DFT results

Q: What does HSE06 on r2SCAN geometries give for an In atom (neighbours O at 2.11, 2.19, 2.21 and 2.38 Å; H at 2.10 Å; nearest metal Ga at 3.03 Å; 1.94 Å from the defect) with the most spin in its sphere at an O vacancy holding one H (charge 0; as H on metal; the missing O was bonded to 2 In and 1 Ga; nearest metals In at 1.9 Å, Ga at 2.0 Å, In at 2.2 Å, Zn at 3.9 Å and Zn at 3.9 Å) in amorphous InGaZnO4 of low density (5.53 g/cm³) (remark: a learned potential made the glass; this form is never the stable one in HSE06)?
A: The l = 0 component of the spin population in the atom's PAW augmentation sphere is 0.092 electrons, the p-projected spin density integrated over the atomic PAW sphere is 0.054 electrons and the d spin density integrated over the atom's PAW sphere is 0.009 electrons.